When a Ga atom (bonded to 5 O at 1.87 to 2.03 Å) in amorphous oxide of In and Ga in the atomic ratio 2:1 (quenched structure 5, no defects) is calculated with DFT-r2SCAN (remark: such values missed their lab check; a learned potential made the glass), the quadrupole coupling C_Q of ⁷¹Ga is -20.1 MHz and the field-gradient asymmetry η is 0.78.
We ran DD-PBE0 on HSE06 geometries on the copper-gallium pair (CuZn–GaZn) in zinc(II) oxide (spin-1/2 center with charge +1 and roughly C1 symmetry) and found that its net spin on all the Cu atoms is 0.78 electrons, its net spin on all the Ga atoms is 0.00 electrons, its net spin on all the O atoms is 0.21 electrons and its net spin on all the Zn atoms is 0.01 electrons.
We ran RPBE//rev-vdW-DF2 on (CH₃)₃CNH₂(ads) → CH₃C(CH₂)(CH₃)NH₂(ads) + H(ads) on Ru(0001) with 0.6 nm⁻² of preadsorbed para-cymene (1.59 nm² cell, cymene: p-cymene) and found that its activation barrier from the adsorbed reactant is 0.87 eV.
We ran r2SCAN molecular dynamics on one impact of a neutral 75 eV Ar atom on bare Mo(110) slab (incidence along the surface normal, impact parameter 0.87 Å with respect to first-layer Mo and 0.84 Å with respect to Mo at 2.1 Å depth, surface temperature 0 K, depth counted downward from the top host atom) (remark: one trajectory, not a mean) and found that its depth of the projectile (at 0.7 fs) is -4.12 Å, its depth of the projectile (at 4.1 fs) is -3.47 Å, its depth of the projectile (at 7.5 fs) is -2.82 Å, its depth of the projectile (at 10.9 fs) is -2.17 Å, its depth of the projectile (at 14.4 fs) is -1.52 Å and its depth of the projectile (at 18.4 fs) is -0.90 Å.
When a C atom (bonded to 3 H and N; one of 4 alike) of intact adsorbed Hf(NEtMe)4 on a-Al₂O₃ (7.2 OH/nm²) (θ = 0.45 nm⁻²) is calculated with HSE06 ΔSCF on r2SCAN+rVV10 geometries (remark: not checked against measurements; one small patch, and a learned potential made the glass; the surface is metastable, as it has a lower form; at best metastable, as a reacted form is lower), the core-level C 1s binding-energy shift (relative to C bonded to 3 H and N in gaseous Hf(NEtMe)4, a mean over 4 such atoms) is -0.20 eV.
We ran PBEsol on HSE06 geometries on a substitutional gallium impurity at the magnesium site (GaMg) in magnesia (charge 0, spin 1/2, about Oh symmetry, nucleus: Mg with 6 O at 2.10 to 2.11 Å, 2.99 Å from the atom with the most spin, mean of 12 alike) (remark: this charge is never the stable one) and found that its quadrupole coupling eQVzz/h of ²⁵Mg is 1.00 MHz and its net spin on the atom (in its Voronoi cell) is 0.002 electrons.
When the reaction CH3OH* → CH3* + OH* on Rh(111) precovered with 3.0 CH2CHCH2 per nm² (1.01 nm² cell) is calculated with optB88-vdW//rev-vdW-DF2 (remark: not checked against measurements), the reaction energy (each species adsorbed separately) is -0.13 eV.
We ran DFT-HSE06 on an O vacancy with 2 N in place of 2 O beside it near the interface of amorphous HfO2 on amorphous SiO2 (1.2 Å into the amorphous HfO2 from interface 1) (remark: one site in one model; involves a charge at which two N have bonded as N2 or its anion; the defect moves or rebonds away from this site) and found that its net spin moment (charge state +6) is 0.00 μB.